First-principles data

Q: What does GGA-PBEsol give for ordered CsI0.5Br0.5 in Pmmm (superlattice period 3 + 3)?
A: The effective mass of electrons is 0.30 m0.

Task: estimate the GGA-PBE result for ordered CuIn0.5Ga0.5O2 in P-3m1 (superlattice period 1 + 1).
Answer: effective mass of electrons 0.45 m0

Q: What does GGA-PBEsol give for ordered Cd0.75Zn0.25Te0.5Se0.5 in Pm?
A: The effective mass of electrons is 0.06 m0.

Task: estimate the GGA-PBE result for Mg3P2 in Pn-3m.
Answer: effective mass of electrons 0.30 m0

Q: What does optB88-vdW give for SbAsSSeI2 in Pm (superlattice period 1 + 1)?
A: The effective mass of electrons is 0.27 m0.

Task: estimate the GGA-PBE result for ordered Mg0.5Zn0.5O in P3m1 (superlattice period 2 + 2).
Answer: effective mass of electrons 0.26 m0

Q: What does GGA-PBE give for BaSrZrSnO6 in P4mm (superlattice period 1 + 1)?
A: The effective mass of electrons is 0.31 m0.

Task: estimate the rSCAN result for CsAlF4 in I-4m2.
Answer: effective mass of electrons 0.53 m0

Q: What does rev-vdW-DF2 give for ordered Sn0.5Ge0.5S0.5Se0.5 in Pm?
A: The effective mass of electrons is 0.31 m0.

Task: estimate the revPBE result for ordered Cd0.5Zn0.5Se in P-4m2.
Answer: effective mass of electrons 0.08 m0

Task: estimate the GGA-PBE result for ordered Al0.25In0.5Ga0.25N in Pm (superlattice period 2 + 2).
Answer: effective mass of electrons 0.10 m0

Q: What does MS2 give for NaAsSe2 in Cm?
A: The effective mass of electrons is 0.13 m0.